DFT results

Calculations on SrLaMnO4 [I4mm] with r²SCAN+U yield a D$_{calc}$ of 6.07 g/cm3, an energy relative to competing phases of -4 meV atom⁻¹ and a DOS at E$_{F}$ of 0.15 per eV per atom.
Calculations on CsPbCl3 [P213] with r²SCAN+rVV10 yield a D$_{calc}$ of 3.97 g/cm3, an energy relative to competing phases of 67 meV atom⁻¹ and an energy of cohesion of 3.33 eV atom⁻¹. When CsPbCl3 (cubic perovskite, Pm-3m) is measured, the density is 4.168 g/cm³ (323 K, X-ray).